Computed values

When LaSeF(0001) grown on InP(111)B, lattice match 2 is calculated with r2SCAN+rVV10 with HSE06 band edges, the E_v(LaSeF) - E_v(InP) is -0.834 eV and the E_c(LaSeF) - E_c(InP) is 0.232 eV.

When R-3c AlF3(01-12) on R-3c Ga2O3(10-11), fit 2 is calculated with r2SCAN+rVV10 with HSE06 band edges, the E_v(AlF3) - E_v(Ga2O3) is -2.25 eV and the E_c(AlF3) - E_c(Ga2O3) is 3.86 eV.

When Pa-3 RuSe2(100) on Fm-3m SrS(100) is calculated with r2SCAN+rVV10 with HSE06 band edges, the E_v(RuSe2) - E_v(SrS) is 0.400 eV and the E_c(RuSe2) - E_c(SrS) is -1.79 eV.

When HgCdTe2(001) [zincblende (100)] grown on AgScO2(01-12) is calculated with r2SCAN+rVV10 with HSE06 band edges, the E_v(HgCdTe2) - E_v(AgScO2) is 1.33 eV and the E_c(HgCdTe2) - E_c(AgScO2) is -1.76 eV.

We ran r2SCAN+rVV10 with HSE06 band edges on R3m InSe(0001) on C2/c SrSiO3(11-1) and found that its E_v(InSe) - E_v(SrSiO3) is 2.59 eV and its E_c(InSe) - E_c(SrSiO3) is -2.74 eV.

We ran r2SCAN+rVV10 with HSE06 band edges on Ba2OTe(001) grown on TiS3(001) and found that its E_v(Ba2OTe) - E_v(TiS3) is 0.615 eV and its E_c(Ba2OTe) - E_c(TiS3) is 1.94 eV.

We ran r2SCAN+rVV10 with HSE06 band edges on Li2S(111) grown on ZrSiO4(100) and found that its E_v(Li2S) - E_v(ZrSiO4) is 2.60 eV and its E_c(Li2S) - E_c(ZrSiO4) is 0.434 eV.

When InGaP2(100) [zincblende (110)] grown on MoSe2(0001), lattice match 2 is calculated with r2SCAN+rVV10 with HSE06 band edges, the E_v(InGaP2) - E_v(MoSe2) is 0.0343 eV and the E_c(InGaP2) - E_c(MoSe2) is 0.413 eV.

When Cmce Ba2PdF6(100) on Pm-3m SrTiO3(100) is calculated with r2SCAN+rVV10 with HSE06 band edges, the E_v(Ba2PdF6) - E_v(SrTiO3) is 0.0522 eV and the E_c(Ba2PdF6) - E_c(SrTiO3) is 0.741 eV.

We ran r2SCAN+rVV10 with HSE06 band edges on LaBO3(011) grown on ZnF2(101) and found that its E_v(LaBO3) - E_v(ZnF2) is 3.05 eV and its E_c(LaBO3) - E_c(ZnF2) is 3.63 eV.

Experiment gives the interface of Si with ZnSe a valence band offset of 1.25 eV (Si's edge is the higher, Si overlayer on f substrate, photoemission) and a conduction band offset of 0.22 eV (in size, amorphous Si on cleaved ZnSe, photoemission). We ran r2SCAN+rVV10 with HSE06 band edges on ZnSe(110) grown on Si(110), lattice match 3 and found that its E_v(ZnSe) - E_v(Si) is -1.07 eV and its E_c(ZnSe) - E_c(Si) is 0.155 eV.

When Fm-3m Li2Te(111) on P63/mmc WSe2(0001) is calculated with r2SCAN+rVV10 with HSE06 band edges, the E_v(Li2Te) - E_v(WSe2) is 0.810 eV and the E_c(Li2Te) - E_c(WSe2) is 2.31 eV.